{"compound": "Sc₆Ge₂PTe₃", "space_group": "C2/m, No. 12", "method": "PET-OMAD-S (machine-learned potential)", "bulk modulus [GPa]": 75}
{"compound": "Li₃Hg₂In₃Se₆S₂", "space_group": "P1, No. 1", "method": "DFT (PBEsol)", "bulk modulus [GPa]": 38}
{"compound": "Hf₅Zn", "space_group": "Cmmm, No. 65", "method": "DFT (PBEsol)", "bulk modulus [GPa]": 109}
{"compound": "NaLi₂Nb₃Rh₃In₃", "space_group": "Imm2, No. 44", "method": "DFT (PBEsol)", "bulk modulus [GPa]": 145}